BaTe₃O₈ [C2/c]
functional: DFT (r2SCAN)
average QTAIM atomic volume of Ba: 24.3 Å^3
average QTAIM atomic volume of Te: 15.6 Å^3
average QTAIM atomic volume of O: 15.0 Å^3

C₂₄H₂₆Cl₁₄N₄Si [C2/m]
functional: r²SCAN+rVV10
average QTAIM atomic volume of N: 12.5 Å^3
average QTAIM atomic volume of H: 6.1 Å^3
average QTAIM atomic volume of Si: 3.5 Å^3
average QTAIM atomic volume of C: 10.5 Å^3
average QTAIM atomic volume of Cl: 31.6 Å^3